Computed values

hexagonal CdS, lithium in an interstitial position (Liᵢ); r²SCAN+rVV10 with HSE06 band edges + a hydrogenic model with r²SCAN's band mass (remark: a lower state may be missing); (+1/0) defect level above the top of the valence band: 2.20 eV; (+1/0) defect level below the bottom of the conduction band: 0.03 eV [lab value: CdS (P63mc): defect level below the conduction band = 28 meV (for Li, donor, interstitial Li), defect level below the conduction band = 28.6 meV (for Li, interstitial donor)]
ferroelectric LiNbO₃, palladium atom occupying a lithium lattice site (Pd_Li); DD-RSH-CAM (remark: less sure for a partly filled d or f shell); (+3/+1) defect level above the top of the valence band: 2.83 eV; (+3/+1) defect level below the bottom of the conduction band: 3.37 eV; (+1/0) defect level above the top of the valence band: 4.29 eV; (+1/0) defect level below the bottom of the conduction band: 1.90 eV; (0/-1) defect level above the top of the valence band: 4.93 eV; (0/-1) defect level below the bottom of the conduction band: 1.27 eV
interstitial Ag in a-SiCN:H with 21 at.% H, averaged over the lowest-energy site in each cell; HSE06 on r²SCAN geometries (remark: not checked against measurements; the glass is a bond-switching model; the guest binds to a flaw of the glass in some cells); (+1/-1) defect level above the top of the valence band: 2.03 eV
monoclinic Ga₂O₃, hafnium-vacancy pair (Hf_Ga–Vac_Ga), Ga sites with 4 O ligands, mean bond length 1.84 Å, and 4 O ligands, mean bond length 1.84 Å, net spin moment 2 μB when the charge is 0 and 1 μB when it is -1; DFT-r2SCAN (remark: it has rearranged away from the named sites; one charge is never the lowest (negative U); this method missed its lab check); (0/-1) defect level above the top of the valence band: 1.03 eV; (0/-1) defect level below the bottom of the conduction band: 1.99 eV
cubic Sc₂O₃ (space group Ia-3), scandium vacancy defect (Vac_Sc), on Sc bonded to 6 O at 2.12 Å on average, magnetization 1 μB per cell at charge 0 and 0 μB per cell at charge -1; DFT-r2SCAN (remark: one charge is never the lowest (negative U); this method missed its lab check); (0/-1) defect level above the top of the valence band: 1.21 eV; (0/-1) defect level below the bottom of the conduction band: 3.23 eV
HfZrO4 (space group P21), K on Hf's site, an ordered alloy; r²SCAN with HSE06 band edges (remark: the host's gap may be too narrow; the carriers probably lie mostly on the host's atoms); (+2/+1) defect level above the top of the valence band: 0.81 eV; (+2/+1) defect level below the bottom of the conduction band: 4.89 eV; (+1/-1) defect level above the top of the valence band: 1.12 eV; (+1/-1) defect level below the bottom of the conduction band: 4.58 eV
Ga₃AlP₄ (space group P-43m), molybdenum in an interstitial position (Moᵢ), alloy with ordered site occupancies; r²SCAN with HSE06 band edges (remark: a lower state may be missing; less sure for a partly filled d or f shell); (+2/+1) defect level above the top of the valence band: 0.47 eV; (+2/+1) defect level below the bottom of the conduction band: 1.81 eV; (+1/0) defect level above the top of the valence band: 1.04 eV; (+1/0) defect level below the bottom of the conduction band: 1.25 eV
3C-SiC (space group F-43m), Al on Si's site next to B on Si's site, in its lowest form at each charge; DFT-r2SCAN (remark: not checked against measurements); (0/-1) defect level above the top of the valence band: 0.28 eV; pressure coefficient of the energy separation from the VBM up to the (0/-1) level: -6 meV/GPa; d(E_C − E_T)/dp, 0/-1 level: 3 meV/GPa
MgZnSe₂ (space group P-4m2), fluorine atom occupying a selenium lattice site (F_Se), alloy with ordered site occupancies; r²SCAN+rVV10 with HSE06 band edges (remark: the host's gap may be too narrow; this method missed its lab check); (+1/-1) defect level above the top of the valence band: 2.40 eV; (+1/-1) defect level below the bottom of the conduction band: 0.55 eV
alpha-Al2O3 (space group R-3c), Mo on Al's site, net spin 1 μB at charge +2 and 2 μB at charge +1; DFT-HSE06; (+2/+1) defect level above the top of the valence band: 2.26 eV; (+2/+1) defect level below the bottom of the conduction band: 5.86 eV
Al₈SbAs₇ (space group F-43m), phosphorus atom occupying an aluminum lattice site (P_Al), ordered alloy, 16e site, 3 As + 1 Sb neighbours at a mean 2.49 Å; DFT-HSE06; (+2/+1) defect level above the top of the valence band: 0.70 eV; (+2/+1) defect level below the bottom of the conduction band: 0.96 eV; (+1/0) defect level above the top of the valence band: 1.06 eV; (+1/0) defect level below the bottom of the conduction band: 0.60 eV
zinc-blende GaP (space group F-43m), P on Ga's site, net spin 0 μB at charge +2 and 1 μB at charge +1; DFT-r2SCAN (remark: this method missed its lab check); (+2/+1) defect level above the top of the valence band: 0.76 eV; (+2/+1) defect level below the bottom of the conduction band: 1.09 eV
monoclinic HfO₂, yttrium atom occupying a hafnium lattice site (Y_Hf); DFT-HSE06 (remark: the host's gap may be too narrow; not checked against measurements); (+1/-1) defect level above the top of the valence band: 0.81 eV; (+1/-1) defect level below the bottom of the conduction band: 4.91 eV
Ni adatom on freestanding monolayer 1T-SnSe₂; r²SCAN+rVV10 (remark: the adatom has sunk in, nearly as a split interstitial; such values missed their lab check); (+1/0) defect level above the top of the valence band: 0.43 eV; (+1/0) defect level below the bottom of the conduction band: 0.67 eV; (+1/0) charge transition level relative to the vacuum level: -5.90 eV
diamond cubic Si, arsenic-nickel pair (As_Si–Niᵢ), total spin moment of 0 μB in the +1 charge state and 1 μB in the 0 charge state; DFT-r2SCAN (remark: the pair isn't bound at some charges; depends on the cell's size; this method missed its lab check); (+1/0) defect level above the top of the valence band: 0.74 eV; (+1/0) defect level below the bottom of the conduction band: 0.04 eV
zinc-blende CdTe (space group F-43m), Ta on Cd's site; DD-RSH-CAM (remark: spin-orbit coupling matters here, and is left out; less sure for a partly filled d or f shell); (+2/+1) defect level above the top of the valence band: 0.48 eV; (+2/+1) defect level below the bottom of the conduction band: 1.48 eV; (+1/0) defect level above the top of the valence band: 1.93 eV; (+1/0) defect level below the bottom of the conduction band: 0.04 eV